Formula  System  Functional  Remark  Reaction energy to the adsorbed products, relative to the separated reactants [eV]
bare TiN(100)  reaction Ru(PhEt)(Et-chd) → Ru(PhEt)* + Et-chd* (Ru(PhEt)(Et-chd) = (1-ethyl-1,4-cyclohexadiene)(ethylbenzene)ruthenium), 1.16 nm² cell  optB88-vdW//r²SCAN+rVV10  not checked against measurements; other bonds change too  -2.22